Computed values

[HSE] Ni3MnMg2 (P63/mmc): density of states within about 0.4 eV of the Fermi level = 0.343 states/eV per atom, spin polarisation near the Fermi level = -22.08 %, largest spin moment on one atom = 3.865 μB
[DD-RSH-CAM] Sn4ZrS4Se6 (P3m1), P incorporated on the Se sublattice (P_Se) (site 4 of 6), sublattice concentration 1/18 (remark: doubtful): theoretical widest gap near the Fermi level = 0.676 eV, net spin moment of the cell = 0.000 μB, largest spin moment on one atom = 0.000 μB
[SCAN] Pb4Se3Te (P21/m), (100) surface plane, 10.1 Å slab (remark: doubtful: the cells may differ in a second way, such as a distortion that only some of them made, so their differences needn't come from the stated change): electron affinity = 3.51 eV
[GGA-PBEsol] AlRh3 (I4/mmm): density of states within about 0.2 eV of the Fermi level = 0.846 states/eV per atom, mean Fermi velocity = 2.217 10⁵ m/s
[GGA-PBEsol] InGa2B3AsSb5 (Pmm2): density of states within about 0.4 eV of the Fermi level = 0.110 states/eV per atom, energy of mixing from Ga2B4AsSb5 and Ga2In4AsSb5 in the Pmm2 structure = 106.6 meV/atom
[r²SCAN] AlCuF6 (R-3), neutral Al vacancy (V_Al), 32 atoms per supercell: mean outward shift of the defect site's first shell of neighbours = 0.115 Å, largest shift of a host atom = 0.134 Å
[r²SCAN] YSi2 (yttrium disilicide) (P6/mmm), Ir incorporated on the Si sublattice (Ir_Si), doped with 6.25% iridium: density of states within about 0.4 eV of the Fermi level = 0.384 states/eV per atom
[GFN1-xTB (tight binding)] Ag3LiBr4 (I-42m): theoretical widest gap near the Fermi level = 2.869 eV, theoretical gap between filled and empty levels = 2.869 eV
[HISS] Ni3RhSi2 (Pmc21), (010) surface plane, 20.7 Å slab (remark: doubtful: it includes the strain energy of another functional's geometry): surface energy = 2.40 J/m2
[HSE] BaSbAs (P21/m), La incorporated on the Ba sublattice (La_Ba), sublattice concentration 1/8 (remark: doubtful: it includes the strain energy of another functional's geometry): substitution energy = -0.63 eV
[r²SCAN] IrMo2VZr2 (Cmcm): volume = 17.3 Å³/atom
[r2SCAN+rVV10] ZrMgSb (P4/nmm), (001) surface plane, 14.7 Å slab: work function = 3.85 eV